Simulation summary

Task: estimate the DD-PBE0 on HSE06 geometries result for a Ti$_{\mathrm{Hf}}$ center in monoclinic HfO$_{2}$ (space group P2$_{1}$/c) (charge -2, spin 1, about C1 symmetry, nucleus: Hf with 7 O at 2.06 to 2.25 Å, 4.02 Å from the atom with the most spin) (remark: hardly checked against measurements for such a metal; the isotropic part lacks core polarization).
Answer: ¹⁷⁷Hf isotropic hyperfine parameter a$_{iso}$ 2.34 MHz and dipolar ¹⁷⁷Hf hyperfine coupling constant T (A∥ = a$_{iso}$ + 2T) 0.19 MHz

Q: What does HSE06 hybrid DFT give for an Al$_{\mathrm{Hf}}$-V$_{\mathrm{O}}$ pair in ordered Hf$_{0.5}$Zr$_{0.5}$O$_{2}$ (space group Pc) (polar orthorhombic phase, Hf and Zr in alternate (001) planes, charge 0, spin 1/2, on the O site with 2 Hf and 2 Zr at a mean 2.19 Å, about C1 symmetry, nucleus: Hf with 6 O at 2.03 to 2.21 Å, with the most spin) (remark: hardly checked against measurements for such a metal; the isotropic part lacks core polarization)?
A: The ¹⁷⁷Hf isotropic hyperfine parameter a$_{iso}$ is 125 MHz and the dipolar ¹⁷⁷Hf hyperfine coupling constant T (A∥ = a$_{iso}$ + 2T) is 10.4 MHz.